- gaseous La(NEtMe)2(OH)⁺, doublet, cation of: bis(ethylmethylamido)(hydroxo)lanthanum: ωB97X-D3(BJ) smallest lanthanum–nitrogen internuclear separation (central atom to ligand) 2.228 Å, longest centre–ligand distance r_max(La–N) 2.594 Å, R_La–O 2.130 Å, θ_N-La-N 94 degrees, smallest angle subtended at lanthanum by its nitrogen and oxygen neighbours 99 degrees, maximum N-La-O angle 108 degrees